Simulation summary

1. C$_{28}$H$_{16}$S$_{2}$ in P2$_{1}$/c, under 6 GPa: rVV10 frequency of the lowest Γ-point optical mode (negative values denote imaginary frequencies) 35.97 cm^-1
2. Lu2ScNbO7 in Cmcm: MACE-MPA-0 (machine-learned potential) frequency of the lowest Γ-point optical mode (negative values denote imaginary frequencies) -213.9 cm^-1
3. CdSnCl$_{6}$ in R$\bar{3}$: GGA-PBEsol frequency of the lowest Γ-point optical mode (negative values denote imaginary frequencies) 61.32 cm^-1, strong-absorption onset (α = 10 μm⁻¹) 2.765 eV, reflectance R at λ = 589 nm 17.07 %, index of refraction n for 589 nm light 2.404, extinction coefficient k at 589 nm 0.087, index of refraction n for 193 nm light 2.019
4. HfGeSi$_{4}$N$_{8}$ in Pm: GFN1-xTB (tight binding) frequency of the lowest Γ-point optical mode (negative values denote imaginary frequencies) 32.77 cm^-1
5. Pt$_{2}$CuAl in P2/m: MACE-MPA-0 (machine-learned potential) frequency of the lowest Γ-point optical mode (negative values denote imaginary frequencies) 51.21 cm^-1
6. Fe$_{3}$InCd$_{2}$ in P4/mmm: DFT-LDA frequency of the lowest Γ-point optical mode (negative values denote imaginary frequencies) 75.00 cm^-1
7. Ti$_{4}$Ta$_{4}$TeSe$_{3}$ in I4mm: rVV10 frequency of the lowest Γ-point optical mode (negative values denote imaginary frequencies) 63.20 cm^-1
8. Sb6S2Te7 in C2/m: MACE-MPA-0+D3(BJ) (machine-learned potential) frequency of the lowest Γ-point optical mode (negative values denote imaginary frequencies) 35.59 cm^-1